cadmium monosulfide in F-43m, pure shear stress on the (111) plane in the [11-2] direction by DFT-r2SCAN -> strain normal to the plane (at 1.4% shear strain) 0.0 %, strain normal to the plane (at 3.5% shear strain) 0.0 %, strain normal to the plane (at 7% shear strain) -0.1 %, strain normal to the plane (at 10.5% shear strain) -0.2 %, strain normal to the plane (at 14% shear strain) -0.4 %, strain normal to the plane (at 17.5% shear strain) -0.7 %
beryllium telluride in F-43m, pure shear stress on the (111) plane in the [-1-12] direction by DFT-r2SCAN -> strain normal to the plane (at 21% shear strain) 2.3 %, strain normal to the plane (at 24.5% shear strain) 3.3 %, strain normal to the plane (at 28% shear strain) 4.6 %, strain normal to the plane (at 29.8% shear strain) 5.6 %, strain normal to the plane (at 30.6% shear strain) 6.2 %, strain normal to the plane (at 31.5% shear strain) 7.1 %
hafnium(IV) carbide in Fm-3m, pure shear stress on the (001) plane in the [110] direction by DFT-r2SCAN -> strain normal to the plane (at 1.4% shear strain) 0.0 %, strain normal to the plane (at 3.5% shear strain) 0.0 %, strain normal to the plane (at 7% shear strain) 0.1 %, strain normal to the plane (at 10.5% shear strain) 0.3 %, strain normal to the plane (at 14% shear strain) 0.6 %, strain normal to the plane (at 17.5% shear strain) 1.0 %